LAK on r2SCAN geometries predicts that a Ga atom (bonded to 4 O at 1.83 to 1.86 Å) in amorphous InGaZnO4 of low density (5.24 g/cm³) (defect-free, quenched sample 3) (remark: such values missed their lab check; a learned potential made the glass) has a quadrupole coupling C_Q of ⁷¹Ga of 10.3 MHz.